At the AM05 level, a neutral vacancy on the Y sublattice in Y-Ga compound YGa3 (P63/mmc, #194) (supercell size: 24 atoms) shows a density of states within about 0.4 eV of the Fermi level of 0.389 states/eV per atom. According to GGA-PBEsol, zinc tin nitride (ZnSnN2) (P-6m2, #187) (remark: doubtful) has a density of states within about 0.4 eV of the Fermi level of 0.106 states/eV per atom. According to GGA-PBE, Al incorporated on the Ni sublattice (site 5 of 7) in Mn-Fe-Pd-Ni compound MnFe2Pd2Ni7 (Pm, #6) (14.3% Al doping) has a density of states within about 0.4 eV of the Fermi level of 0.844 states/eV per atom, a spin polarisation near the Fermi level of -45.33 %, a net spin moment of the cell of 13.34 μB and a largest spin moment on one atom of 3.522 μB. According to GGA-PBE, Sb substituting for Pt in LiPtF6 (R-3) (1 in 4) (remark: doubtful) has a density of states within about 0.4 eV of the Fermi level of 0.471 states/eV per atom. At the LDA level, Te substituting for Se (site 1 of 3) in Pt2SSe3 (P3m1) (1 in 12) shows a density of states within about 0.4 eV of the Fermi level of 0.267 states/eV per atom. According to rSCAN, MgZn (Amm2) has a density of states within about 0.4 eV of the Fermi level of 0.272 states/eV per atom. According to r²SCAN, Hf incorporated on the Ti sublattice in strontium titanium niobium oxide (Sr2TiNbO6) (P4/mmm, #123) (on 1 of 4 sublattice sites) has a density of states within about 0.4 eV of the Fermi level of 0.224 states/eV per atom. According to r²SCAN, Co4GeSi3 (Pm, #6) has a density of states within about 0.4 eV of the Fermi level of 0.305 states/eV per atom, a spin polarisation near the Fermi level of -9.64 % and a largest spin moment on one atom of 0.568 μB. At the GGA-PBEsol level, Bi incorporated on the Si sublattice (site 2 of 2) in palladium silicide (Pd2Si) (P-62m, #189) (11.1% Bi doping) shows a density of states within about 0.4 eV of the Fermi level of 0.185 states/eV per atom. At the GGA-PBE level, InGaNAs (R3m) (under -1% of biaxial strain in the (0001) plane (on the ordered crystal's own axes)) shows a density of states within about 0.4 eV of the Fermi level of 0.093 states/eV per atom. At the GGA-PBE level, Li substituting for Cu (next to 2 Au and 6 Bi) in AuCu2Bi3 (P-3m1) (8.33% Li) shows a density of states within about 0.4 eV of the Fermi level of 0.424 states/eV per atom. According to GGA-PBEsol, the Au-In-Sn compound Au6InSn (P4/mmm, #123) has a density of states within about 0.4 eV of the Fermi level of 0.324 states/eV per atom. According to GGA-PBE, Al incorporated on the Ni sublattice (site 6 of 6) in Pt2Ni6GeSi7 (Pm, #6) (8.33% Al doping) has a density of states within about 0.4 eV of the Fermi level of 0.370 states/eV per atom. According to SCAN, a neutral Nb vacancy in L12 NbZn3 (Pm-3m) (32-atom cell) has a density of states within about 0.4 eV of the Fermi level of 0.357 states/eV per atom. At the GGA-PBE level, Lu2Sc2As3P (I4/mmm, #139) shows a density of states within about 0.4 eV of the Fermi level of 0.137 states/eV per atom and an energy of mixing from LuScP2 and LuScAs2 in the P4/mmm structure of 11.25 meV/atom. According to GGA-PBEsol, a neutral vacancy on the As sublattice in ThCr2Si2-type BaRh2As2 (I4/mmm, #139) (supercell size: 25 atoms) has a density of states within about 0.4 eV of the Fermi level of 0.545 states/eV per atom.